polar orthorhombic hafnium dioxide (Pca2_1), Mg dopant on a Hf site complexed with a Ta dopant on a Hf site by DFT-r2SCAN (remark: some electrons of Mg_Hf–Ta_Hf(-6) may be the host's own; Mg_Hf–Ta_Hf(-6) may not be converged; some electrons of Ta_Hf(-4) may be the host's own) => complex binding energy (Mg_Hf²⁻ + Ta_Hf⁴⁻ ⇌ (Mg_Hf–Ta_Hf)⁶⁻, positive means attraction) -1.01 eV